DFT results

According to r2SCAN, FePt5Sb in P4/mmm has a heat of formation of -0.32 eV per atom.
According to r2SCAN, LiAg2SbCl6 in R3 has a heat of formation of -1.04 eV per atom.
According to r2SCAN, La2PtCuZn4 in Amm2 has a heat of formation of -0.54 eV per atom.
At the r2SCAN+rVV10 level, NaLi2SbBr6 in R3 shows a heat of formation of -1.30 eV per atom.
According to r2SCAN, Rh5Sn3 in Pbam has a heat of formation of -0.40 eV per atom.
At the r2SCAN+rVV10 level, C13H16O2 in P-1 shows a heat of formation of -0.12 eV per atom.
According to r2SCAN, NdPdGe2 in Cmcm has a heat of formation of -0.83 eV per atom.
According to r2SCAN+rVV10, PbEu2S3 in P-3m1 has a heat of formation of -1.87 eV per atom.
At the r2SCAN level, Nd3Pd6Sb5 in Pmmn shows a heat of formation of -0.95 eV per atom.
At the r2SCAN+U+rVV10 level, Li2MnBr6 in R-3 shows a heat of formation of -1.13 eV per atom.
At the r2SCAN level, NH4Ge3O4(BO4) in P-1 shows a heat of formation of -1.52 eV per atom.
At the r2SCAN+rVV10 level, C8H8O4W in Aea2 shows a heat of formation of -0.32 eV per atom.
According to r2SCAN+U, CeAmCl6 in P-6 has a heat of formation of -2.51 eV per atom.
According to r2SCAN, RbY(SeO4)2 in P-3 has a heat of formation of -1.69 eV per atom.
According to r2SCAN+rVV10, Ca5Sb2As2 in Cmce has a heat of formation of -1.28 eV per atom.
According to r2SCAN+U, K2Ni(H2P2O7)2·2H2O in P-1 has a heat of formation of -1.92 eV per atom.